Computed values

ScTi3N4 (space group Pm-3m) by r²SCAN+rVV10 -> average volume per atom 9.8 Å3/atom
NaSrHfNbO6 (space group F-43m, cubic) by an optimally tuned hybrid with spin-orbit coupling -> calculated band gap Eg 4.58 eV
Mn2Ni (space group Pnma) by r²SCAN+rVV10 -> surface energy of the most stable facet and termination 2.07 J m⁻², work function ϕ of the energetically favoured termination of the easiest-to-form crystal face 4.74 eV
Zr4InN2 (space group Cmcm, orthorhombic) by DFT-HSE06 -> calculated band gap Eg 0.00 eV